First-principles data

Mg3TaIr4 (P4/mmm), neutral Mg vacancy (site 1 of 3), 32-atom cell
functional: PBEsol
density of states within about 0.4 eV of the Fermi energy: 0.356 states/eV per atom

Al1 Mg5 Pd1 (P4/mmm, No. 123), magnesium-site copper (14-fold site), sublattice concentration 1/20
functional: PBEsol
density of states within about 0.4 eV of the Fermi energy: 0.354 states/eV per atom

Ti3WCo2 (P4/mmm)
functional: HSEsol
density of states within about 0.4 eV of the Fermi energy: 0.616 states/eV per atom

Au1 Ti2 (I4/mmm, No. 139), neutral hydrogen in an interstitial position, 27-atom supercell
functional: PBEsol
density of states within about 0.4 eV of the Fermi energy: 0.809 states/eV per atom